Simulation summary

Compound; Case; Theory; Remark; Result
amorphous HfO2 surface model (OH coverage = 6.7 nm⁻²); "band of the symmetric Hf-O stretch of OH bonded to two Hf (mixed with the Hf-O stretch of OH bonded to Hf; one mode per cell), 1.2 nm² surface cell"; GGA-PBEsol; "such values missed their lab check in r2SCAN+rVV10; one small patch, and a learned potential made the glass; less sure, as it couples to atoms that were held"; harmonic wavenumber 510 cm-1
4-atom Bi cluster on the β-Si3N4(10-10) surface terminated by 4.5 NH2 and 4.5 NH per nm²; not reacted with the substrate; HSE06+D3(BJ)//r2SCAN+rVV10; the same calculation in r2SCAN+rVV10 missed its lab check; energy of the heaped or upright form less the flat-lying form -1.13 eV
single tungsten adatom on Cu(111) whose surface layer is a quarter Si; -; r2SCAN+rVV10; "functionals disagree on its spin; the added element's arrangement is assumed"; "distance to the nearest Cu atom (at the easiest hop's saddle) 2.52 Å; height above the clean surface's outermost atom (at the easiest hop's saddle) 2.05 Å; Bader charge (at the easiest hop's saddle) 0.29 e; magnitude of its Hirshfeld spin moment (at the easiest hop's saddle) 4.01 μB"
pristine p(2×2)-reconstructed Ge(100) with buckled dimers; C atom (bonded to O, and to Ge of the surface) of intact adsorbed CO, at a coverage of 0.78/nm²; PBEsol ΔSCF on r2SCAN+rVV10 geometries; "not checked against measurements; less sure, as electrons probably drifted into a level that the hole pulls down"; core-level C 1s binding-energy shift (relative to C bonded to O in gaseous CO) -4.99 eV
hydroxylated α-Al2O3(0001), with 5.1 terminal OH and 5.1 bridging OH per nm²; "surface O atom (bonded to 3 Al; 2.4 Å below the adsorbate-free surface's top heavy atom) beside reacted HCl (split into Cl (with no bond to the surface) and H (on O)), coverage 0.73 per nm²"; HSE06 ΔSCF on r2SCAN+rVV10 geometries; "its lab check passed, but had no case like this; other products may be lower"; "core-level O 1s binding energy (from the vacuum level of the adsorbate-free surface, calibrated to one measured line) 536.15 eV; core-level O 1s binding-energy shift (relative to the substrate's own line) -0.34 eV"
free-standing (010) slab of polar orthorhombic (Pca21) Hf0.5Zr0.5O2 with 6 cation layers; polar axis c, Hf and Zr in alternate planes, 2×1 cell, bare, doped with 1 Sr for Hf and 1 O vacancy per 53 Å² cell, dopants in the second cation layer; one-shot HSE06 on r2SCAN+rVV10 orbitals and geometries; "the same calculation in r2SCAN+rVV10 missed its lab check; includes a lasting rearrangement of the host with the dopants in the middle; includes a rearrangement of a face with the dopants in the middle"; segregation energy from the film's middle (negative if favorable) 0.038 eV per Sr
amorphous 1:1:4 indium-gallium-zinc oxide; "Zn atom (bonded to 4 O; 3.68 Å from the defect) at an O vacancy holding two H (charge +2; as one H on metal and a hydroxyl; the missing O was bonded to 2 In and 2 Zn; nearest metals In at 1.9 Å, Zn at 2.1 Å, Zn at 2.2 Å, Ga at 3.1 Å and In at 3.2 Å)"; LAK on r2SCAN geometries; "such values missed their lab check; a learned potential made the glass"; quadrupole coupling C_Q of ⁶⁷Zn 17.5 MHz
OH-bearing amorphous SiO2 in reconstructed form, with HF added at 5.5 per nm²; recoil ejection of SiF3 from the surface, T = 0 K, supercell area 1.45 nm², one trajectory following a 23.74 eV outward normal recoil of the whole SiF3 species, with its Si atom 1.77 Å deeper than the topmost atom and 2 Si–O bonds to the surface; r2SCAN molecular dynamics; a learned potential made the glass; "kinetic energy of the SiF3 along the normal (at 7.34 fs) 21.52 eV; kinetic energy of the SiF3 along the normal (at 14.55 fs) 17.93 eV; kinetic energy of the SiF3 along the normal (at 22.77 fs) 14.47 eV; kinetic energy of the SiF3 along the normal (at 32.82 fs) 11.18 eV; kinetic energy of the SiF3 along the normal (at 42.44 fs) 8.66 eV; kinetic energy of the SiF3 along the normal (at 55.77 fs) 6.05 eV"